First-principles data

crystal; system; functional; remark; result
SiO2 on 4H-SiC(11-20); "Si atom (bonded to 4 O at 1.58 to 1.62 Å; 3.8 Å from the defect's centre; 3.3 Å into the amorphous SiO2 from the other interface) at interstitial C (charge +2; 3.9 Å into the amorphous SiO2 from the interface) in a stack"; HSE06 ΔSCF; "atoms' shifts narrowly missed their lab check; one small model of the interface; includes a wider rearrangement of the stack; not converged with the cell's size; the frozen core made Si's shifts 12% too large in test molecules"; Si 2p chemical shift relative to the same atom in the absence of the defect 0.18 eV
tetragonal TiSrO3; Tc incorporated on the Ti sublattice, overall spin moment 3 μB when the defect charge is 0, 2 μB when it is -1; HSE06 + one-dimensional multiphonon theory; "depends on the cell's size; may include a distortion of the host itself; such values missed their lab check badly, and real capture can be far faster"; "direct nonradiative multiphonon electron capture cross section at T = 300 K, initial charge state 0 3.5e-16 cm²; direct nonradiative multiphonon electron capture cross section at T = 150 K, initial charge state 0 1e-16 cm²; direct nonradiative multiphonon electron capture cross section at T = 450 K, initial charge state 0 7e-16 cm²; electron capture coefficient C_n at 300 K by direct multiphonon capture, initial charge state 0 4e-09 cm³/s; E_a of the electron capture cross section around 300 K, defect initially in charge state 0 0.05 eV"